{"formula": "SnSi2O6", "sg": "C222, no. 21", "xc": "DFT (r2SCAN)", "harmonic mean of the directional hole effective masses [m_e]": 1.979}
{"formula": "HfVAsP", "sg": "Imm2, no. 44", "xc": "DFT (PBE)", "atomic volume [Å³ per atom]": 17}